Computed values

We ran DD-r²SCANH on a V_As⁰ center in ordered AlP₀.₇₅As₀.₂₅ (Pmm2, #25) (periodic cell with 32 atoms) and found that its theoretical energy gap between occupied and unoccupied states is 0.825 eV, its net spin magnetic moment per cell is 1 μ_B and its largest on-site spin moment is 0.078 μ_B.
When C substituting for B (5-fold site) in CsB3H8 (Cmcm) (1 in 18) is calculated with DFT (r2SCAN), the theoretical energy gap between occupied and unoccupied states is 2.116 eV.
We ran hybrid DFT (HSE06) on an Al_As⁰ center (site 3 of 3) in In₂Al₅P₄As₃ (R3m, #160) (periodic cell with 42 atoms) and found that its theoretical energy gap between occupied and unoccupied states is 0.000 eV.
When a V_Ru⁰ center in Sr₂RuFeO₆ (C2/m, #12) (periodic cell with 40 atoms) is calculated with DFT (r2SCAN), the theoretical energy gap between occupied and unoccupied states is 0.000 eV.
We ran rev-vdW-DF2 on a Sn_S⁰ center (next to 1 Pt and 2 Sn) in Sn₃PtS₈ (R3̄m, #166) (periodic cell with 24 atoms) and found that its theoretical energy gap between occupied and unoccupied states is 0.026 eV.
When a V_Ge⁰ center in Ge₂Si (I4₁/amd, #141) (periodic cell with 30 atoms) is calculated with DFT (PBEsol), the theoretical energy gap between occupied and unoccupied states is 0.000 eV.
We ran DFT (r2SCAN) on a Ga_Sn center (site 1 of 5) in Sn₅Ge₂Si₅ (P1, #1) (substitution level 1/10) and found that its theoretical energy gap between occupied and unoccupied states is 0.000 eV.
We ran AM05 on In₃Ga₄AsSb₆ (Cm, #8) and found that its theoretical energy gap between occupied and unoccupied states is 0.000 eV.